First-principles data

formula; functional; remark; result
glassy Si0.94Y0.06O0.826N0.763; r2SCAN+rVV10; a learned potential made the glass; "density 2.902 g/cm³; Young's modulus 155 GPa; mean coordination of the cations 4.10; mean bond length 1.747 Å; formation energy -2.00 eV/atom"
glassy 97.4SiO2–2.6K2O (mol%); r2SCAN; a learned potential made the glass; static dielectric constant 4.09
glassy Si0.9Ba0.1O0.671N0.82; r2SCAN with HSE06's shift; a learned potential made the glass; "calculated Tauc gap 4.92 eV; refractive index at 633 nm 1.815"
glassy Hf0.58Si0.3Al0.12O0.91N0.687; r2SCAN with HSE06's shift; a learned potential made the glass; "calculated Tauc gap 3.92 eV; refractive index at 633 nm 2.173"
amorphous Ge33.5Se66.5; a learned potential; -; "density 3.956 g/cm³; number density 31.00 atoms/nm³; mean coordination 2.677"
amorphous Y64Hf36 oxide; r2SCAN with HSE06's shift; a learned potential made the glass; "calculated Tauc gap 5.45 eV; refractive index at 633 nm 2.007"
glassy As50In10Ge8Se32; r2SCAN+rVV10; a learned potential made the glass; "density 4.948 g/cm³; Young's modulus 29.0 GPa; mean coordination 3.02; mean bond length 2.526 Å; formation energy -0.0952 eV/atom"
glassy Al0.39La0.33Hf0.21Si0.07O1.036N0.403; r2SCAN with HSE06's shift; a learned potential made the glass; "calculated Tauc gap 3.99 eV; refractive index at 633 nm 2.059"
glassy 64.2SnO2–23.5In2O3–12.3SiO2 (mol%); r2SCAN; a learned potential made the glass; static dielectric constant 13.7
glassy 78.8SiO2–14.5Y2O3–6.7Al2O3 (mol%); r2SCAN; a learned potential made the glass; static dielectric constant 6.98
amorphous B53Mg47 oxide; r2SCAN+rVV10; a learned potential made the glass; "density 2.578 g/cm³; Young's modulus 86.6 GPa; mean coordination of the cations 4.07; mean bond length 1.774 Å; formation energy -2.75 eV/atom"
glassy 75HfO2–17.5Lu2O3–7.5Y2O3 (mol%); r2SCAN; a learned potential made the glass; static dielectric constant 18.4
glassy Al0.56Hf0.29La0.15O1.344N0.201; r2SCAN with HSE06's shift; a learned potential made the glass; "calculated Tauc gap 4.81 eV; refractive index at 633 nm 1.952"
glassy 57.1SiO2–21.4B2O3–21.4P2O5 (mol%); r2SCAN; a learned potential made the glass; static dielectric constant 4.21
melt-quenched amorphous Fe43Co21B18P18; r2SCAN; a learned potential made the glass; "density 7.041 g/cm³; mean coordination 11.3; mean bond length 2.424 Å; formation energy -0.117 eV/atom"
glassy Ge37As20Se43; r2SCAN with HSE06's shift; "a learned potential made the glass; this method failed a lab check: Tauc gap, between like materials"; calculated Tauc gap 1.03 eV